Crystal, System, Method, Remark, Reaction energy of ligand uptake [eV]
a-SiO2 with an areal fluorine density of 4.1×10¹⁴ cm⁻², "reaction Si* + F* + HBr(g) → SiBr* + HF(g) at a top Si atom (originally bonded to 3 O and 1 F), 1.45 nm² surface cell", rev-vdW-DF2//r2SCAN+rVV10, not checked against measurements; one patch of a glass that a learned potential made, 0.60
β-ZrF4(100) with one added ZrF4 unit, "reaction ZrCl* + F* + HCl(g) → ZrCl2* + HF(g) at the added Zr atom (originally bonded to 6 F), 1.54 nm² surface cell", RPBE//r2SCAN+rVV10, not checked against measurements, 0.39
α-AlF3(01-12) with one extra AlF3 formula unit, "reaction Al(acac)2* + F* + Hacac(g) → Al(acac)3* + HF(g) at the added Al atom (originally bonded to 5 F), 1.92 nm² surface cell", r2SCAN+rVV10, not checked against measurements; a state may be metastable; crowded by its periodic images, -0.19
a-Al2O3 with an areal fluorine density of 7.2×10¹⁴ cm⁻², "reaction AlBr2* + F* + SiBr4(g) → AlBr3* + SiFBr3(g) at a top Al atom (originally bonded to 2 O and 2 F), 1.11 nm² surface cell", ωB97M-V//r2SCAN+rVV10, "not checked against measurements; a state may be metastable; one patch of a glass that a learned potential made; the surface is metastable, as it has a lower form", 0.96
5-coordinated surface site of ScF3 (100), "reaction ScI2* + F* + HI(g) → ScI3* + HF(g) at a top Sc atom (originally bonded to 5 F), 1.62 nm² surface cell", rev-vdW-DF2//r2SCAN+rVV10, not checked against measurements; a state may be metastable, 1.28
bare monoclinic HfO2(-111), "reaction Hf* + H(Me2amd)(g) → Hf(Me2amd)* + H* (on O) (Me2amd = N,N'-dimethylacetamidinate) at a top Hf atom (originally bonded to 6 O), 1.31 nm² cell", rev-vdW-DF2//r2SCAN+rVV10, not checked against measurements, -1.94
"fluorinated m-ZrO2(-111), F areal density 18.0 × 10¹⁴ cm⁻²", "reaction Zr* + F* + CH3OH(g) → Zr(OCH3)* + HF(g) at a top Zr atom (originally bonded to already come out onto the surface, 6.4 Å from its site, and has 6 F), reconstructed surface, 1.33 nm² cell", r2SCAN+rVV10, "not checked against measurements; includes a rearrangement of the surface; the surface has many rebuilt forms, and lower ones may exist; the surface is metastable, as it has a lower form", 0.01
(111) surface of CaF2, "reaction Ca* + F* + SiCl4(g) → CaCl* + SiFCl3(g) at a top Ca atom (originally bonded to 7 F), 1.52 nm² surface cell", rev-vdW-DF2//r2SCAN+rVV10, not checked against measurements, -0.59
(100) surface of LiF, "reaction Li* + F* + HI(g) → LiI* + HF(g) at a top Li atom (originally bonded to 5 F), 1.18 nm² surface cell", r2SCAN+rVV10, not checked against measurements, 0.48
GaF3(01-12) with an extra GaF3 formula unit, "reaction Ga(CH3)* + F* + CH4(g) → Ga(CH3)2* + HF(g) at the added Ga atom (originally bonded to 6 F), 2.01 nm² surface cell", r2SCAN+rVV10, not checked against measurements; a state may be metastable, 1.34
bare hexagonal La2O3(0001), "reaction La(acac)* + Hacac(g) → La(acac)2* + H* (on O) at a top La atom (originally bonded to 6 O), 1.20 nm² cell", rev-vdW-DF2//r2SCAN+rVV10, not checked against measurements; crowded by its periodic images, -1.81
(001) surface of SnF4, "reaction Sn(NMe2)* + F* + Ga(NMe2)3(g) → Sn(NMe2)2* + GaF(NMe2)2(g) at a top Sn atom (originally bonded to 6 F), 1.65 nm² surface cell", RPBE//r2SCAN+rVV10, not checked against measurements; a state may be metastable, 0.24